Computed values

## Σ = 19 (331) symmetrical tilt boundary about the [1-10] axis in b.c.c. Ta
RPBE results
remark: the same calculation in r2SCAN missed its lab check; may depend on the cell's size
grain boundary energy: 1.249 J/m²

## diamond cubic Si (space group No. 227), nearest-neighbor N_Si–V_Si pair, charge 0, spin 1/2, about Cs symmetry
r²SCAN on HSE06 geometries results
net spin on all the N atoms: 0.01 electrons
net spin on all the Si atoms: 0.99 electrons

## interstitial H in amorphous In-Ga-Zn oxide (In:Ga:Zn = 2:1:1)
HISS results
remark: a learned potential made the glass; not checked against measurements; some of its traps are shallow in r2SCAN, and may ionise in a larger cell
standard deviation over sites of the energy as a hydroxyl beside two trapped electrons less that as a hydride (charge -1): 0.49 eV

## (100) facet of HfF4, reaction Hf* + 4 F* + 4 HCOOH(g) → Hf vacancy + Hf(HCOO)4(g) + 4 HF(g) at a top Hf atom (originally bonded to 6 F), 1.52 nm² cell
rev-vdW-DF2//r²SCAN+rVV10 results
remark: r2SCAN+rVV10 missed its lab check on which materials etch
overall reaction energy per atom removed: 3.61 eV

## Al(Me-amd) adsorbed on Al-terminated θ-CuAl2(001) precovered with 10.9 Al per nm², 1.46 nm² cell, Me-amd: N,N'-dimethylacetamidinate
rev-vdW-DF2 results
remark: the surface itself rearranges
net Bader charge on the adsorbate: -0.21 e
work function change on adsorption: -1.14 eV
highest harmonic wavenumber of the adsorbate: 3070 cm-1

## perovskite SrTiO3 with 4 Sr replaced by Ba in a supercell of 8 formula units, one quasi-random cell, (001) film clamped to the lattice of SrVO3, space group P42mc, pseudocubic axes a ≤ b
DFT (LDA) results
remark: not checked against measurements; for one orientation of the dopants; omits the quantum motion that keeps real SrTiO3 non-polar; includes local shifts around the defects
mean polar displacement of Ti along a: 0.000 Å
mean polar displacement of Ti along b: 0.000 Å
mean polar displacement of Ti along c: 0.225 Å

## HfO2:La (Pca2₁, 12.5% cation-site substitution, 3.12% of O sites vacant for charge balance), stress-free, one quasi-random Hf28La4O62 cell
r²SCAN+rVV10 results
mean Bader charge of La: 2.15 e
mean Bader charge of Hf: 2.72 e
mean Bader charge of O: -1.37 e

## the gas-phase dissociation HfBr(NMe2)2 → HfBr(NMe2) + NMe2
B2GP-PLYP-D3(BJ)//ωB97X-D3(BJ) results
remark: not checked against measurements; the spin-orbit correction may lower a closed shell slightly too much
bond dissociation energy at 0 K: 3.96 eV

## amorphous Si2N2O functionalized with NH2 at 1.7/nm², OH at 3.4/nm² and NH at 3.4/nm², reaction OH* + BuSH → SBu* + H2O (BuSH = butanethiol), 1.18 nm² cell
r²SCAN+rVV10 results
remark: not checked against measurements; its edge-sharing tetrahedra may be unusually reactive; one patch of a glass that a learned potential made; the slab has a lower form
reaction energy (from the separated reactants to the adsorbed products): -0.36 eV
reaction energy (from the separated reactants to the separated products): 0.33 eV
desorption energy of the gaseous product: 0.69 eV

## Ca5Pt2 (space group No. 15), r2SCAN structure, axes b < c < a
r²SCAN + Boltzmann transport with a constant mean free path results
remark: not checked against measurements
transverse orbital magnetoresistance Δρ/ρ (averaged over three axes, with field times mean free path at 100 T nm): 3.7 %
transverse orbital magnetoresistance Δρ/ρ (averaged over three axes, with field times mean free path at 1000 T nm): 81 %
longitudinal orbital magnetoresistance Δρ/ρ (averaged over three axes, with field times mean free path at 100 T nm): 2.2 %
longitudinal orbital magnetoresistance Δρ/ρ (averaged over three axes, with field times mean free path at 1000 T nm): 45 %

## beta-Ga2O3 (space group C2/m), interstitial N, charge +1, spin 1, about Cs symmetry, nucleus: O with 3 Ga at 1.84 to 1.94 Å, 3.4 Å from the atom with the most spin, mean of 2 alike
PBEsol on HSE06 geometries results
isotropic ¹⁷O hyperfine coupling a: -4.61 MHz
axial ¹⁷O hyperfine coupling b (A∥ = a + 2b): -2.01 MHz
quadrupole coupling eQVzz/h of ¹⁷O: 5.57 MHz
net spin on the atom (in its Voronoi cell): 0.024 electrons

## silicon-rich hydrogenated amorphous silicon nitride (SiN:H) with 13% H (modelled as Si52N56H16), reaction Si-N + H2O → Si-OH + H-N of one molecule with one Si-N bond, at one 1.75 Å bond picked as typical, with the attacked Si bonded to 1 H and 3 N, and the leaving N to 3 Si at angles of 108° and 125° to the bond
r²SCAN on r²SCAN+rVV10 geometries results
remark: not checked against measurements; the glass is a bond-switching model; other bonds change too
energy of the molecule beside the bond before it reacts (relative to the free gas and the empty glass): -0.39 eV

## amorphous 2:1:3 indium-gallium-zinc oxide, O atom (of a hydroxyl; neighbours Zn at 2.01 Å (which has 4 O), Ga at 2.19 Å (5 O), In at 2.21 Å (6 O); H at 0.980 Å; 0.98 Å from the defect) at interstitial H (charge +1; as a hydroxyl; nearest metals Zn at 2.3 Å, In at 2.3 Å, Zn at 2.4 Å, Ga at 2.7 Å and Zn at 3.0 Å)
DFT-r2SCAN results
remark: not checked against measurements; a learned potential made the glass; without the cell's charged background, about 0.2 eV higher per unit of positive charge; with the core hole its sign may differ
initial-state O 1s binding-energy shift (relative to its element's mean in the defect-free film): 0.98 eV
initial-state O 1s binding-energy shift (relative to the same atom without the defect): 1.50 eV

## CdS (space group P63mc), inversion domain boundary of the type IDB* on (10-10)
HSE06 on r²SCAN geometries results
remark: not checked against measurements
fault energy: 94.3 mJ/m²

## CaF2 (space group Fm-3m), cleavage on the (211) plane, fluorite-type structure, cut between atomic planes 1.11 Å apart, with Ca and F outermost on both sides
HSE06 on r²SCAN geometries results
remark: not checked against measurements; may depend on the slab's thickness
relaxed work of separation (both faces together, in the 1×1 cell): 1.175 J/m²

## the reaction Ru(PhEt)(chd)* → Ru(chd)* + PhEt* on Ru(0001) precovered with 1.3 PhEt per nm², 1.59 nm² cell, PhEt: ethylbenzene, chd: 1,3-cyclohexadiene
harmonic transition-state theory on optB88-vdW//rev-vdW-DF2 results
remark: the same calculation in rev-vdW-DF2 missed its lab check on clean surfaces' barriers; any barrier to entering the layer is left out; the saddle is mainly another motion than the bond's breaking; may be too fast, as any rise to the separated fragments isn't counted
log10 of the reaction probability per collision from the gas (300 °C, if the layer doesn't block it): -1.2